DFT results

formula  space group  case  functional  result
ScTiO3  R-3c  constrained to the ScLuO3 lattice  GGA-PBE  mean distance to the nearest neighbour 2.091 Å; mean distance from the Ti site to its 6 nearest neighbours 2.168 Å
Ta3Nb2C5  R-3m  ε_[11-20] = -1%, uniaxial  GGA-PBEsol  density of states within about 0.2 eV of the Fermi level 0.326 states/eV per atom; energy relative to the unstrained cell 1.909 meV/atom; uniaxial stress, positive in tension -5.487 GPa
CaLa2FeO6  R-3  -  PET-OMat-S (machine-learned potential)  volume 13.4 Å³/atom
CsH2PO3Te  Cm  -  PBE0@PBE  computed smallest direct gap 4.474 eV